Computed values

BaOsF6 [R-3m] by GGA-PBEsol -> polycrystalline shear modulus in the Voigt-Reuss-Hill approximation 12.32 GPa, Young's modulus (Voigt–Reuss–Hill average) 34.41 GPa, elastic stiffness coefficient c11 77.34 GPa, elastic stiffness coefficient c12 45.31 GPa, elastic stiffness coefficient c13 38.41 GPa, elastic stiffness coefficient c33 97.73 GPa
Au3AgNb6 [Amm2, No. 38] by PET-OMat-S (machine-learned potential) -> polycrystalline shear modulus in the Voigt-Reuss-Hill approximation 42.34 GPa, Young's modulus (Voigt–Reuss–Hill average) 116.5 GPa, νH 0.376, polycrystalline P-wave velocity 4.294 km s⁻¹, shear sound speed (polycrystalline) 1.914 km s⁻¹, Debye temperature from elastic wave velocities 245.1 K